DFT results

Calculations on orthorhombic CsRbLi4Bi2 [#25] with LDA yield a shear modulus (Hill average) of 11.37 GPa, a Young's modulus (Hill average) of 28.12 GPa, a highest zone-centre vibration of the computed cell of 398.1 cm⁻¹, a Poisson's ratio (Hill average) of 0.237, a longitudinal speed of sound in a polycrystal of 2.676 km/s and a transverse speed of sound in a polycrystal of 1.571 km/s. With rVV10, we obtain for triclinic I8BrCl3 [#1] (remark: without LO-TO splitting) a highest zone-center phonon frequency of 286 cm-1.